Simulation summary

At the HSE06 level, monoclinic Ge₂C₃ in C2/m shows an avg. 1NN shell distance (Ge site) of 1.971 Å.
At the PBEsol level, tetragonal Ti₃W₂V in P4/mmm (remark: not the ground state; doubtful) shows a K_0 of 182 GPa.
At the mBJ level, rhombohedral BaCdO₂ in R3̄m shows a theoretical direct band gap of 3.862 eV.
According to PBEsol, rhombohedral V₂WC₂ in R3m has a stiffness matrix element C33 of 461.5 GPa, a stiffness matrix element C44 of 139.6 GPa, a direction-averaged Drude plasma frequency of 5.255 eV, an in-plane Drude plasma frequency of 4.862 eV, an unscreened plasma frequency along c of 5.965 eV and a product of resistivity and electron mean free path, averaged over directions of 7.498 10⁻¹⁶ Ω m².